Simulation summary

crystal	space group	system	theory	remark	ΔEf [eV per atom]
Sr2ScNbO6	P4/mbm	-	LDA	doubtful: it includes the strain energy of another functional's geometry	-3.60
NaLaTa2O6	Fm-3m, no. 225	-	SCAN	-	-3.01
Ga2AlAs3	Cmc21, no. 36	ordering with Cmc21 symmetry, 56% of pairs unlike	r2SCAN	-	-0.50
NbMoB2	Amm2, no. 38	-	OFR2	-	-0.68
Mn3FePt2	P4/mmm	-	LDA	doubtful: it includes the strain energy of another functional's geometry	0.05
CoNi3Ge2Si2	Pm, no. 6	-	PBEsol	-	-0.47
Ta3Nb2Fe	Cmmm, no. 65	FM	HSE06	doubtful: it includes the strain energy of another functional's geometry	0.09
ordered Ga0.5Al0.5N	P63mc, no. 186	-	HSE06+D3(BJ)	doubtful: it includes the strain energy of another functional's geometry	-0.89
Ni3GeSe4	Pc, no. 7	-	r2SCAN	-	-0.21
TaNbSn2Se6Te2	P3m1, no. 156	-	rVV10	-	-0.39
CsRb3Pb2Sb4	Amm2, no. 38	-	MACE-MPA-0 (machine-learned potential)	-	-0.26
Ti5CrN6	C2/m	-	SevenNet-0 (machine-learned potential)	not the ground state	-1.55